{"compound": "hexagonal Mg6CuPb2", "space_group": "P-62m, hexagonal", "method": "r2SCAN", "density [g/cm³]": 5.23, "cohesive energy [eV/atom]": 2.30, "states at Fermi level [per eV per atom]": 0.294}
{"compound": "cubic NpTc3C", "space_group": "Pm-3m, cubic", "method": "r2SCAN", "density [g/cm³]": 12.47, "cohesive energy [eV/atom]": 6.26, "states at Fermi level [per eV per atom]": 0.601}
{"compound": "BaBr2", "space_group": "Pbca", "method": "r2SCAN+rVV10", "density [g/cm³]": 4.42, "energy above competing phases [meV/atom]": 50, "cohesive energy [eV/atom]": 4.24, "experimental value": "BaBr2 (C23, Pnma): density 4.781 g/cm³; BaBr2 (Pnma): cohesive energy 3.97 eV per atom"}
{"compound": "tetragonal CaRhBeSi2", "space_group": "P4/nmm, tetragonal", "method": "PBE", "density [g/cm³]": 4.34, "energy above competing phases [meV/atom]": 56, "cohesive energy [eV/atom]": 4.66, "states at Fermi level [per eV per atom]": 0.33}